Computed values

Within transition-state theory on ωB97M-V//r²SCAN+rVV10, the reaction O-H* + HfCp(OMe)3 → O-Hf(C5H5)(OMe)2* + MeOH (HfCp(OMe)3 = (cyclopentadienyl)trimethoxohafnium) on amorphous SiO2 with 4.1 OH per nm² (1.45 nm² cell, gas at 10 Pa) (remark: r2SCAN+rVV10 missed its lab check on sticking probabilities; one patch of a glass that a learned potential made; the slab has a lower form) is found to have a log10 of the net rate per site in s⁻¹, ignoring competing reactions (150 °C) of 4.1, a log10 of the net rate per site in s⁻¹, ignoring competing reactions (250 °C) of 4.0, a log10 of the net rate per site in s⁻¹, ignoring competing reactions (350 °C) of 3.1 and a log10 of the net rate per site in s⁻¹, ignoring competing reactions (450 °C) of 1.9.

Within RPBE//rev-vdW-DF2, the reaction Ni(CH2CHCH2)(Cp)* → Ni(CH2CHCH)(Cp)* + H* on Si-terminated NiSi2(111) is found to have an activation barrier from the adsorbed reactant of 1.41 eV and an energy of the transition state relative to the gas-phase reactant of 0.96 eV.

Within DD-RSH-CAM, Be replacing Mg (Be_Mg) in magnesia (MgO) (remark: the carriers may be the host's own; a charge may not be stable; the host's gap may be too wide) is found to have a transition level above valence band (+2/+1) of 1.08 eV and a transition level below conduction band (+2/+1) of 7.45 eV.

Within optB88-vdW//rev-vdW-DF2, OH adsorbed on Rh(111) precovered with 6.0 CH3C per nm² (1.01 nm² cell) (remark: the same calculation in rev-vdW-DF2 missed its lab check on clean surfaces) is found to have a formation energy (against H2O(g) and H2(g)) of 0.12 eV and a change in adsorption energy from the clean surface (positive if weaker) of 0.16 eV.

a regular Si-N bond near the interface of nitrided SiO2 on 4H-SiC(11-20) (0.8 Å into the 4H-SiC from interface 1, total charge 0, reaction: Si-N + H2 → Si-H + H-N) was studied in HSE06 + transition-state theory with a kT/h prefactor (remark: one path at one site in one model; not checked against measurements), where its log10 of the zero-point-corrected forward rate per second (at 125 °C) equals -13.6, its log10 of the zero-point-corrected forward rate per second (at 400 °C) equals -2.5, its log10 of the zero-point-corrected reverse rate per second (at 125 °C) equals 2.1 and its log10 of the zero-point-corrected reverse rate per second (at 400 °C) equals 6.8.

Within harmonic transition-state theory on rev-vdW-DF2, the reaction Ru(C2H5)Cp(CO)2* → RuCp(CO)2* + C2H5* on Ru(0001) precovered with 1.9 (Cp) per nm² (1.59 nm² cell) (remark: this method missed its lab check on clean surfaces' barriers; may be too fast, as any rise to the separated fragments isn't counted) is found to have a log10 of the forward rate constant in s⁻¹ (200 °C) of 5.9, a log10 of the forward rate constant in s⁻¹ (300 °C) of 7.1, a log10 of the forward rate constant in s⁻¹ (400 °C) of 8.0 and a log10 of the reaction probability per collision from the gas (300 °C, if the layer doesn't block it) of 0.0.

Off-center N on the Ti site in orthorhombic titanium disilicide (TiSi2) (space group Fddd, No. 70) (with a the shortest axis and c the longest) was studied in LAK + defect scattering theory (remark: not checked against measurements), where its residual resistivity in the dilute limit (averaged over directions) equals 27.3 μΩ cm per at.%.

Within optB88-vdW//rev-vdW-DF2, SiH adsorbed on Co(0001) (0.85 nm² cell) (remark: not checked against measurements; lies above a mixture of thinner and denser layers in rev-vdW-DF2) is found to have a mean formation energy per adsorbate (4.7 per nm², against SiH4(g) and H2(g)) of -1.07 eV, a mean formation energy per adsorbate (7.1 per nm², against SiH4(g) and H2(g)) of -1.08 eV, a mean formation energy per adsorbate (10.6 per nm², against SiH4(g) and H2(g)) of -0.98 eV and a mean formation energy per adsorbate (16.5 per nm², against SiH4(g) and H2(g)) of -0.36 eV.

The model's 32 Hf atoms bonded to seven O in the monoclinic HfO2(001) in a stack of metal-insulator-metal stack (monoclinic HfO2(001), TaC(001) electrodes) was studied in PBEsol on r²SCAN geometries (remark: atoms' shifts narrowly missed their lab check; one small model of the interface; the shift's zero is unsure by a few tenths of an eV; the frozen core made Hf's shifts 21% too large in test molecules), where its mean initial-state Hf 4f binding-energy shift (relative to the mean line 3 to 5.5 Å from the metal in the monoclinic HfO2(001)) equals 0.40 eV, its lowest initial-state Hf 4f binding-energy shift (relative to the mean line 3 to 5.5 Å from the metal in the monoclinic HfO2(001)) equals 0.08 eV and its highest initial-state Hf 4f binding-energy shift (relative to the mean line 3 to 5.5 Å from the metal in the monoclinic HfO2(001)) equals 0.65 eV.

The reaction NH2(g) + H* → NH3(g) (abstraction by a radical) at a surface Si atom on 4H-SiC(0001) covered by adsorbed hydrogen (0.98 nm² cell) was studied in rev-vdW-DF2//r²SCAN+rVV10 (remark: r2SCAN+rVV10 missed its lab check on barriers), where its activation barrier (from the adsorbed state) equals -0.07 eV, its transition-state energy (relative to the separated reactants) equals -0.22 eV, its reverse barrier (from the adsorbed products) equals 0.95 eV and its overall barrier (largest rise from any state to a later one, desorption included) equals 0.14 eV.

Nb on Si's site in β-Si3N4 (space group P63/m) (in its lowest form at each charge) was studied in DD-r²SCAN (remark: the supercell may bias an open shell's anisotropy; not checked against measurements), where its lowest principal value of the elastic dipole (positive if it expands the crystal) (charge 0) equals 11.0 eV, its middle principal value of the elastic dipole (positive if it expands the crystal) (charge 0) equals 19.0 eV and its highest principal value of the elastic dipole (positive if it expands the crystal) (charge 0) equals 23.9 eV.

gaseous [La(OH)3]2 was studied in PBE0-D3(BJ), where its shortest La-O distance (centre to ligand) equals 2.146 Å, its longest La-O distance (centre to ligand) equals 2.416 Å, its intrinsic atomic orbital charge on the central La equals 1.34 e, its Bader charge on the central La equals 2.25 e and its distance between the two central atoms equals 3.870 Å.